Simulation summary

Q: What does PBE give for the (11-20) surface of ZrMoP2 (P-6m2) (8.2 Å film)?
A: The E<sub>vac</sub> − E<sub>F</sub> is 3.66 eV.

Q: What does r2SCAN give for V substituting for Ti (site 1 of 3) in Ti3Ta3Al2C4 (P3m1) (11.1% V)?
A: The density of states within about 0.4 eV of the Fermi energy is 0.363 states/eV per atom.

Q: What does PBE give for an Au_Mg center in CaMgHf2P4 (calcium magnesium hafnium phosphide) (P4/mmm) (1 in 8)?
A: The density of states within about 0.4 eV of the Fermi energy is 0.244 states/eV per atom.

Q: What does HSE06@PBE give for the (311) surface plane of antifluorite Li<sub>2</sub>Te (11.8 Å thick)?
A: The calculated lowest direct band-gap energy E<sub>dir</sub> is 3.047 eV.